Formula	System	Theory	Remark	Result
hydrolytic Si–O bond scission of SiH3-OH by H3O⁺ in aqueous acid	3 extra explicit H2O, [etchant] = 1 M, associative pathway	LC-ωPBE-D3(BJ)/SMD//B3LYP-D4	this method missed its lab check; the change with temperature is unreliable; probably too high, as the hydronium must stay beside the bond	common logarithm of the transition-state theory (TST) rate per bond per second in 1 molar etchant at 80 °C 4.4; common logarithm of the transition-state theory (TST) rate per bond per second in 1 molar etchant at 160 °C 4.6
neutral hydrolysis in water of the Si–C linkage in SiF3–C2H5 (cluster model of a low-k film as made or after plasma exposure)	+3 explicit H2O, pure H2O, associative	LC-ωPBE-D3(BJ)/SMD//B3LYP-D4	this method missed its lab check; the change with temperature is unreliable	log10 k (Eyring, per bond, k in s⁻¹, 80 °C, pure water) -10.0; log10 k (Eyring, per bond, k in s⁻¹, 160 °C, pure water) -7.3
the aqueous cleavage of the Si-Ge bond of Si(GeH3)(OH)2-GeH3 (a cluster model of SiGe) by OH⁻	1 further explicit water, etchant at 1 mol/L, associative path	ωB97M-V/C-PCM//B3LYP-D4	this method missed its lab check; the change with temperature is unreliable; with so few waters the barrier may be far off; ωB97M-V's barriers for Ge and SiGe are far above those from measured etch rates	common logarithm of the transition-state theory (TST) rate per bond per second in 1 molar etchant at 80 °C 5.2
the aqueous cleavage of the Si-F bond of Si(OH)3-F by water	2 further explicit waters, in pure water, associative path	LC-ωPBE-D3(BJ)/SMD//B3LYP-D4	this method missed its lab check; the change with temperature is unreliable	log10 k (Eyring, per bond, k in s⁻¹, 80 °C, pure water) -0.3; log10 k (Eyring, per bond, k in s⁻¹, 160 °C, pure water) 0.3
aqueous oxidation of the Ge-Ge bond of GeH3-GeH3 (a cluster model of germanium) by ClO⁻	3 extra explicit waters, c(etchant) = 1 mol/L, oxidation in one step	LC-ωPBE-D3(BJ)/SMD//B3LYP-D4	this method missed its lab check; the change with temperature is unreliable; only the oxidant's O transfer was searched, and its Cl transfer may be much faster; ωB97M-V's barriers for Ge and SiGe are far above those from measured etch rates	common logarithm of the transition-state theory (TST) rate per bond per second in 1 molar etchant at 80 °C -12.4
aqueous reaction in which H2O2 combined with HF oxidizes the silicon–silicon bond of SiF3-SiH3 (a molecular model of silicon)	3 extra explicit H2O, preassociated etchant at 1 mol/L, multistep oxidation	PBE0-D3(BJ)/SMD//B3LYP-D4	this method missed its lab check; the change with temperature is unreliable	log10 of the Eyring rate constant per bond (s⁻¹) at 80 °C and 1 M preassociated etchant 3.9
neutral aqueous hydrolysis of Ge(SiH3)(OH)2–SiH3 (a cluster mimicking SiGe) at the Ge–Si bond	cluster-continuum, 1 added explicit waters, pure H2O, direct pathway without adduct intermediate	DLPNO-CCSD(T)/CBS//B3LYP-D4 plus ωB97M-V/SMD solvation	this method missed its lab check; the change with temperature is unreliable; ωB97M-V's barriers for Ge and SiGe are far above those from measured etch rates	log10 k (Eyring, per bond, k in s⁻¹, 80 °C, pure water) -15.1; log10 k (Eyring, per bond, k in s⁻¹, 160 °C, pure water) -11.1
OH⁻-mediated Si–N bond breaking in the SiF3-NHSiH3 cluster model of silicon nitride in water	4 extra explicit H2O, [etchant] = 1 M, associative pathway	PBE0-D3(BJ)/SMD//B3LYP-D4	this method missed its lab check; the change with temperature is unreliable; ωB97M-V's Si-N barriers are far below those from measured etch rates	common logarithm of the transition-state theory (TST) rate per bond per second in 1 molar etchant at 80 °C 5.4